First-principles data

The H_i–P_Mo defect pair in Mo (molybdenum) in Im-3m (108-site cell, d_pair = 2.91 Å, 2 host neighbors in common, CN(H–Mo) = 4) was studied in r2SCAN meta-GGA, where its off-center displacement of P equals 0.09 Å.